First-principles data

single Ni adatom on Cu(111) with both in-plane lattice constants reduced by 1.5% / RPBE (remark: not checked against measurements; functionals disagree on its spin) / lowest-barrier direction's hop activation energy: 0.035 eV
Y_1 on Ta(110) / RPBE (remark: the same calculation in r2SCAN+rVV10 missed its lab check on barriers) / lowest-barrier direction's hop activation energy: 0.113 eV